Computed values

With PBEsol, we obtain for SrAuO2 in C2/m a formation energy of -1.58 eV atom⁻¹.